Calculated properties

- gas-phase addition Mo((CH3)3CN)2Cl2 + CH3OH → Mo((CH3)3CNH)((CH3)3CN)(CH3O)Cl2: ωB97X-D3(BJ) q(Mo) (Hirshfeld, reactant 1) 0.70 e, reacting H-O bond distance in reactant 2 0.96 Å, H-O Mayer BO (reacting bond, reactant 2) 0.98